Calculated properties

Task: estimate the r2SCAN ΔSCF on r2SCAN+rVV10 geometries result for a Si atom (bonded to O and 3 C) of intact adsorbed SiMe3(OEt) on hydroxylated monoclinic ZrO2(-111), with 4.5 bridging OH per nm² (coverage 0.75 per nm²) (remark: not checked against measurements; a bond of the surface opens).
Answer: core-level Si 2p3/2 binding-energy shift (relative to Si bonded to O and 3 C in gaseous SiMe3(OEt)) 0.21 eV, initial-state part of the Si 2p3/2 shift (relative to Si bonded to O and 3 C in gaseous SiMe3(OEt)) 1.30 eV and final-state (screening) part of the Si 2p3/2 shift (relative to Si bonded to O and 3 C in gaseous SiMe3(OEt)) -1.09 eV